Calculated properties

| Crystal | Case | Theory | Single-atom (Einstein) wavenumber (stiffest axis, with all other atoms held) [cm-1] | Single-atom (Einstein) wavenumber (middle axis, with all other atoms held) [cm-1] | Single-atom (Einstein) wavenumber (softest axis, with all other atoms held) [cm-1] |
|---|---|---|---|---|---|
| A-type lanthanum(III) oxide | Ge_{La}–Si_{La} pair, charge 0, C1 but nearly Cs symmetry, atom: the defect's Si, with 4 O as neighbours | r²SCAN | 659 | 619 | 581 |